DFT results

Within HISS, a Si dangling bond (backed by three Si, a centre of the Pb family) with N in place of the Si near the interface of SiO2/Si0.75Ge0.25(110) strained to Si (0.8 angstroms inside the Si0.75Ge0.25 from interface 2) (remark: one site in one model; shallow levels aren't counted) is found to have a stable charge across the gap of Si0.75Ge0.25 of 0.00 e.